Q: What does transition-state theory on rev-vdW-DF2//r2SCAN+rVV10 give for the reaction MoO2Cl2 → MoOCl* + O* + Cl* (in which further bonds part too) on clean Ru(0001) surface (cell footprint 1.01 nm², gas pressure set to 10 Pa) (remark: this method missed its lab check on sticking probabilities; a higher saddle may lie on the way; other bonds change too; the adsorbed molecule has a nearly broken bond; the product can fall back, so it assumes a further step that takes 1 s; the saddle may be that of another motion; with estimated vibrations)?
A: The log10 of the net rate per site in s⁻¹ at 150 °C, for this reaction in the absence of competing ones is 0.8, the log10 of the net rate per site in s⁻¹ at 250 °C, for this reaction in the absence of competing ones is 0.6, the log10 of the net rate per site in s⁻¹ at 350 °C, for this reaction in the absence of competing ones is 0.6 and the log10 of the net rate per site in s⁻¹ at 450 °C, for this reaction in the absence of competing ones is 0.5.

Task: estimate the LC-ωPBE-D3(BJ)/SMD//B3LYP-D4 result for the solution reaction H$_{2}$O + Si(OH)$_{3}$(CH(SiH$_{3}$)$_{2}$) → Si(OH)$_{4}$ + SiH$_{3}$(CH$_{2}$SiH$_{3}$) (solvent: water) (non-ionized species at 1 mol·L⁻¹ in pure water, solvent not modeled explicitly) (remark: checked against only a few measurements).
Answer: reaction free energy at 25 °C -83.7 kJ mol⁻¹

Task: estimate the scalar-relativistic Hartree-Fock result for an isolated pair of neutral Kr and Rb atoms (lowest electronic state found, classical scattering by the repulsive part of the potential, by centre-of-mass energy) (remark: not checked against measurements).
Answer: momentum-transport cross section for collisions at 100 eV 5.45 Å², momentum-transport cross section for collisions at 300 eV 3.07 Å², momentum-transport cross section for collisions at 1000 eV 1.54 Å² and momentum-transport cross section for collisions at 3000 eV 0.804 Å²

Q: What does r2SCAN+rVV10 give for Pca2₁ ZrO$_{2}$ with La on 3.12% and Nb on 3.12% of the cation sites (stress-free, one Zr$_{30}$LaNbO$_{64}$ SQS, monodomain, 1 = long axis, 3 = polarization direction with fluorite as the nonpolar reference)?
A: The clamped-ion term e33^(0) is 0.66 C/m2, the e33, ionic part is -2.49 C/m2 and the clamped-ion elastic stiffness constant c33 is 418 GPa.

Task: estimate the DFT-r2SCAN result for an O atom (bonded to 1 Ga and 3 Zn at 1.90 to 2.07 Å) in low-density amorphous structure of InGaZnO$_{4}$ at 4.75 grams per cubic centimetre (non-defective cell, melt-quench realization 6) (remark: such values missed their lab check; a learned potential made the glass).
Answer: ¹⁷O QCC (C_Q) -3.22 MHz and η$_{Q}$ 0.88

Q: What does ωB97M-V//ωB97X-D3(BJ) give for the gas-phase dissociation AlHPh⁻ → AlH⁻ + Ph (remark: not checked against measurements)?
A: The D(0 K) is 3.50 eV.

Task: estimate the ωB97M-V/SMD//B3LYP-D4 with no outer waters result for aqueous [Zr(NH3)(OH)2(H2O)5]²⁺ (dodecahedral, singlet).
Answer: WBI(Zr–NH3) 0.40, Zr–OH Wiberg bond index (min) 0.85, largest Wiberg index between zirconium and any coordinated OH⁻ 0.87, smallest Wiberg bond order among the Zr–OH2 bonds 0.27 and max. WBI(Zr–OH2) 0.33

Task: estimate the ωB97M-V//ωB97X-D3(BJ) result for gaseous Hf(OEt) (name: ethoxohafnium) (remark: spin-contaminated).
Answer: Hf(5d) character of the hole left by vertical ionisation 91 %, fraction of the orbital vacated by vertical ionization not spanned by the occupied free-atom shells 9 % and root-mean-square radius of the orbital emptied on vertical ionisation 1.4 angstrom

Task: estimate the DFT-PBEsol result for yttrium- and scandium-doped Pca2_1 Hf$_{0.5}$Zr$_{0.5}$O$_{2}$ with the two dopants on 3.12% and 3.12% of the cation sites respectively and 1.56% of the O sites vacant for charge compensation (fully relaxed, single Hf$_{15}$Zr$_{15}$YScO$_{63}$ SQS).
Answer: ⟨ε^S⟩, static relative permittivity 23.9, low-frequency dielectric constant along [100], the long axis, at constant strain 21.0, ε$_{b}$ at fixed strain (static) 25.8 and static relative permittivity ε$_{r}$ along the polar c-axis at constant strain 25.1

Task: estimate the ωB97M-V//r2SCAN+rVV10 result for the reaction [CHO2]* + Ru(tmm)(CO)3 → [CHO2]Ru(tmm)(CO)2* + CO (Ru(tmm)(CO)3 = tricarbonyl(trimethylenemethane)ruthenium) at a full inhibitor layer of HCOOH (bound by HCOOH + NH2* → CHO2* + NH3; 4.3 per nm²) on amorphous Si3N4 with 4.3 NH2 and 4.3 NH per nm² (1.16 nm² cell) (remark: not checked against measurements; an unconfirmed saddle; its edge-sharing tetrahedra may be unusually reactive; one patch of a glass that a learned potential made; the slab has a lower form).
Answer: E$_{TS}$ relative to the separated reactants 1.08 eV and activation barrier from the adsorbed state 1.75 eV

Q: What does LDA on r2SCAN+rVV10 geometries give for the Al(111)/w-Al$_{0.67}$Sc$_{0.33}$N(0001)/Al(111) capacitor in short circuit (8 cation planes thick, ordered alloy with zigzag chains of the rarer cation, fcc Al strained to fit the film, abrupt single-domain model, with 1/3 H added for each outermost cation at its top interface, at the top electrode) (remark: the same calculation in r2SCAN+rVV10 missed its lab check; an electrode reconstructed; includes any change in the interface's bonding)?
A: The Φ$_{n}$(P away from electrode) − Φ$_{n}$(P toward electrode) is 0.15 eV.

Task: estimate the HSE06 ΔSCF on r2SCAN+rVV10 geometries result for an N atom (in a molecule with no bond to the surface; bonded to 2 C and Si; accepting an H bond from O) of intact adsorbed SiMe3(NMe2) on (OH + H)/Si(100)-(2×1) (one pair per dimer, all OH on one side of the row) (areal coverage of 0.85 per square nanometer) (remark: its lab check passed, but had no case like this).
Answer: N 1s binding energy (referenced to the vacuum level of the adsorbate-free surface, calibrated to one measured line) 403.64 eV

Q: What does r2SCAN+rVV10//rev-vdW-DF2 give for the surface reaction SiFCH$_{3}$_ads → CH$_{3}$_ads + SiF_ads at the Co/Si-terminated (100) surface of CoSi (remark: the same calculation in rev-vdW-DF2 missed its lab check; the slab's lower magnetic state isn't used)?
A: The activation energy from the adsorbed reactant is 0.76 eV.

Q: What does RPBE//r2SCAN+rVV10 give for the reaction Ga (second layer) + Ge (top layer) → Ga (top layer) + Ge (second layer) (direct exchange between the top two layers; the two bonded atoms swap places directly, with no adatom or vacancy to help) on otherwise bare Si(001)-2×1 surface with a full top layer of Ge atoms (2.36 nm² slab cell) (remark: not checked against measurements)?
A: The energy change of the reaction is -0.73 eV and the reaction energy into the product at the optimal site identified is -0.46 eV.

Q: What does DFT-PBEsol give for the band of the bend of SiH bonded to three Ge (mixed with the bend of SiH bonded to two Ge and Si; 2 modes per cell) at the reacting site before the step Si-H* + Hf(NMe2)4 → Si-Hf(NMe2)3* + HNMe2 on Si0.5Ge0.5(100)-(2×1), with one H on each dimer atom (1.2 nm² cell) (remark: not checked against measurements; one random arrangement of the alloy; rough, from few k-points)?
A: The in-plane infrared intensity I$_{x}$ + I$_{y}$ per cell is 710 km/mol.

Task: estimate the LAK on r2SCAN geometries result for an O atom (bonded to 2 In and 2 Ga; 3.49 Å from the defect) at an O vacancy (charge +2; the missing O was bonded to 3 In and 1 Ga; nearest metals Ga at 2.1 Å, In at 2.4 Å, In at 2.6 Å, Ga at 3.2 Å and In at 3.3 Å) in amorphous oxide of In and Ga in the atomic ratio 2:1 (remark: such values missed their lab check; a learned potential made the glass).
Answer: ¹⁷O QCC (C_Q) 3.23 MHz